Calculated properties

crystal, space group, functional, result
Cu2 S2 Tl1, I4/mmm, r2SCAN+rVV10, formation energy from the elements -0.36 eV per atom
Ca1 H1 I1 Te1, Pmn2_1, G0W0 with spin-orbit coupling, calculated energy gap 4.89 eV